Computed values

Task: estimate the r2SCAN result for trigonal BaAlGeH (#156).
Answer: mean energy of the longitudinal polar phonons 37 meV